DFT results

Formula, Symmetry, Functional, Fermi-surface-averaged spin splitting in r²SCAN [meV]
PdSbTe, "P213, #198", r2SCAN with spin-orbit coupling, 33